First-principles data

When absorbed moisture (a single H2O, molecular or as two -OH groups) in low-density amorphous InGaZnO$_{4}$ at 5.53 g/cc (Fermi level at the conduction band minimum, against water vapour) is calculated with HSE06 (relaxed in HSE06) (remark: a learned potential made the glass; not checked against measurements, and a related check on crystals missed; without dispersion), the standard deviation over sites beside voids of the formation energy (charge 0, as two hydroxyls) is 0.28 eV and the standard deviation over sites beside voids of the formation energy (charge 0, as a whole molecule) is 0.19 eV.